First-principles data

When Cs2CuIrCl6 (Fm-3m, No. 225) is calculated with LDA, the calculated E_gap is 0.21 eV.
When CuMoO4-III (P-1, No. 2) (+1% biaxial strain parallel to (001)) is calculated with PBEsol, the calculated E_gap is 0.00 eV.
We ran SCAN on Sr2PdLi (P4/mmm, No. 123) and found that its calculated E_gap is 0.00 eV.
We ran PBEsol on V5Mn3 (P4/mmm, No. 123) and found that its calculated E_gap is 0.00 eV.
When Rb3KCa2Pb2 (Pm) (+0.5% biaxial strain in the (100) plane) is calculated with HSE06, the calculated E_gap is 0.00 eV.
We ran HSE06 on Be3HgS4 (P-43m, No. 215) and found that its calculated E_gap is 3.43 eV.
We ran PBEsol on LaBiS (P4/nmm, No. 129) and found that its calculated E_gap is 0.00 eV.
When C4H8N2O2Te (P-1) is calculated with GW (G0W0 from r²SCAN), the calculated E_gap is 4.49 eV.
When ZnAl4As4Te (R3m, No. 160) (keeping the ZnAl4As4Se lattice) is calculated with PBEsol, the calculated E_gap is 1.00 eV.
When SrCaS2O8 (R-3, No. 148) (uniaxially strained by +1.6% along [0001], zero transverse strain) is calculated with HSE06, the calculated E_gap is 7.96 eV.
We ran PBEsol on Ba6Bi3O2 (I4/mmm) and found that its calculated E_gap is 0.00 eV.
We ran PBEsol on AgNiS2 (P6_3/mmc, No. 194) (+0.75% biaxial strain parallel to (0001)) and found that its calculated E_gap is 0.00 eV.
When Al6N3PAs2 (P3m1, No. 156) is calculated with HSE06, the calculated E_gap is 0.00 eV.
We ran PBEsol on D022 VPt3 (I4/mmm) (-2.4% biaxial strain in the (001) plane) and found that its calculated E_gap is 0.00 eV.
We ran r²SCAN-L on SnMo3SSe7 (Pm, No. 6) and found that its calculated E_gap is 0.00 eV.
When Ta2Ru5 (R-3m) is calculated with PBEsol, the calculated E_gap is 0.00 eV.